compound; space group; case; theory; result; experiment
Li7O2BrCl2; I4/mmm; -; r²SCAN; volume 12.9 Å³/atom; -
Cd2 Hg2 Sr1; No. 139; -; r²SCAN+rVV10; plasmonic quality −ε1/ε2 at 300 nm 0.78; -
HfNbSb; Pnma; -; r²SCAN; calculated band gap 0.00 eV; -
Ca1 Mg1 O6 Ti2; No. 105; -; r²SCAN, static, by perturbation theory; "largest static d for like polarisations 15.03 pm/V; powder-averaged static d 11.02 pm/V"; -
Sr(OH)F (strontium hydroxide fluoride); No. 31; -; HSE06; calculated least direct gap 6.45 eV; -
α-disodium molybdate; -; -; r²SCAN; "density 3.67 g/cm³; energy above competing phases -103 meV/atom; cohesive energy 4.97 eV/atom"; density 3.6 g/cm³ (cubic, H1_1 type)
Cd1 F6 Na2 Zn1; No. 146; -; an optimally tuned hybrid with spin-orbit coupling; calculated band gap 9.54 eV; -
K1 Ta1 Te2; No. 194; temperature: 600, bands: hse06; Boltzmann transport at a constant relaxation time (r²SCAN's bands fitted to HSE06's, with spin-orbit coupling); Seebeck coefficient without doping at 600 K 81 μV/K; -
NbS2I2; P-1; -; r²SCAN+rVV10; mean electron effective mass 1.26 m_e; -
MgHg; Pm-3m; -; GGA-PBEsol; "phonon-limited resistivity at 300 K along the best direction 6.19 μΩ cm; ratio of the highest to the lowest resistivity by direction 1.00; phonon-limited resistivity at 77 K by Ziman's formula 1.39 μΩ cm; rise of the phonon-limited resistivity with temperature at 300 K 0.34 % per K; Drude lifetime of the electrons at 300 K 8.2 fs; plasma energy in PBEsol 9.81 eV"; -
LuBi2O4Br; P4/mmm; -; r²SCAN+rVV10; net magnetic moment 0.00 μB/atom; -
Ag1 O6 Pr3; No. 2; -; r²SCAN; formation energy -2.75 eV/atom; -
Mg5 O18 Ta4 Zn3; No. 143; -; r²SCAN+rVV10; "density 6.86 g/cm³; energy above competing phases 13 meV/atom; cohesive energy 6.14 eV/atom"; -
B2 Cl1 K3 O10 Si3; No. 1; gap: HSE06, wavelength: 589, thickness: 500; r²SCAN; calculated Kane energy of the transition across the least direct gap 0.71 eV; -
tetradymite-type Hf2PTe2; R-3m; -; r²SCAN+D4; volume 25.0 Å³/atom; -
As2 Ba2 Cd1; No. 36; -; r²SCAN; "density 5.42 g/cm³; energy above competing phases -70 meV/atom; cohesive energy 3.34 eV/atom"; -